TiWRu3Co3 [P-4m2] by r2SCAN+rVV10+SOC => density of states within about 0.4 eV of the Fermi level 1.011 states/eV per atom
hexagonal Mo₂Ga₂C (molybdenum gallium carbide) [P6₃/mmc, #194] by rMS-RPBEl => density of states within about 0.4 eV of the Fermi level 0.420 states/eV per atom
triclinic TaMoS₄ (tantalum molybdenum sulfide) [P1, #1], neutral Ta vacancy defect (VTa), 36 atoms per supercell by rVV10 => density of states within about 0.4 eV of the Fermi level 0.544 states/eV per atom
TiRh2Al8 [Immm] by LDA => density of states within about 0.4 eV of the Fermi level 0.365 states/eV per atom
hexagonal PtAu₁₅ intermetallic [P-6m2, #187], neutral N interstitial defect (Nᵢ), 32 atoms per supercell by PBEsol => density of states within about 0.4 eV of the Fermi level 0.359 states/eV per atom
BaSrCd2Hg2 [Imm2] by rMS-RPBEl => density of states within about 0.4 eV of the Fermi level 0.659 states/eV per atom
cubic K₂HfTaO₆ (potassium hafnium tantalum oxide) [Fm-3m, #225] by LDA => density of states within about 0.4 eV of the Fermi level 0.477 states/eV per atom
SrCa2In2Ge [Cmcm], neutral In vacancy, 36-atom cell by PBEsol => density of states within about 0.4 eV of the Fermi level 0.535 states/eV per atom
inverse Heusler Fe₂CoGe, substitutional Ni on the Co site (NiCo), substitution level 1/8 by r2SCAN => density of states within about 0.4 eV of the Fermi level 0.581 states/eV per atom, spin polarisation near the Fermi level -27.44 %, net spin moment of the cell 45.42 μB, largest spin moment on one atom 2.863 μB
orthorhombic CaCu₂O₃ (calcium copper oxide) [Pmmn, #59] by MS-B86bl => density of states within about 0.4 eV of the Fermi level 0.270 states/eV per atom
Ti3NbCo8 [Cm], neutral Co vacancy (site 1 of 4), 36-atom cell by r2SCAN => density of states within about 0.4 eV of the Fermi level 1.291 states/eV per atom
tetragonal Sc₅PtAu₄ intermetallic [P4/mmm, #123], substitutional Mg on the Sc site (MgSc) (site 2 of 3), substitution level 1/20 by r2SCAN+SOC => density of states within about 0.4 eV of the Fermi level 0.656 states/eV per atom